{"formula": "La3Sc", "sg": "I4/mmm, tetragonal", "xc": "r2SCAN", "shear elastic modulus [GPa]": 18.7, "Young modulus [GPa]": 46.5, "Poisson's ratio (μ)": 0.24, "density ρ [g/cm^3]": 5.72, "inverse volume compressibility [GPa]": 30.1, "A^U": 0.99}
{"formula": "Ca2SnSe4", "sg": "Cmmm, orthorhombic", "xc": "r2SCAN+rVV10", "electron effective mass m_n* (density of states) [m_e]": 0.36, "effective DOS N_c (T = 300 K) [cm^-3]": 5.4e+18, "energy separation to the next conduction band [eV]": 2.27, "hole effective mass m_h* [m_e]": 0.59, "m_h* (DOS) [m_e]": 0.76, "effective density of states at the valence band edge at 300 K [cm^-3]": 1.7e+19}
{"formula": "Zn2NF", "sg": "Pna21", "xc": "r2SCAN", "electron effective mass m_n* (density of states) [m_e]": 0.37, "effective DOS N_c (T = 300 K) [cm^-3]": 5.7e+18, "energy separation to the next conduction band [eV]": 2.21, "hole effective mass m_h* [m_e]": 4.0, "m_h* (DOS) [m_e]": 6.8, "effective density of states at the valence band edge at 300 K [cm^-3]": 4.5e+20}
{"formula": "LaPaTe4", "sg": "P2_1/m, monoclinic", "xc": "r2SCAN+rVV10", "V_zz(La) [×10²¹ V/m²]": 2.60, "lanthanum electric field gradient (EFG) asymmetry parameter": 0.50, "La quadrupolar coupling magnitude [MHz]": 13.0, "highest NQR transition frequency for La [MHz]": 2.71}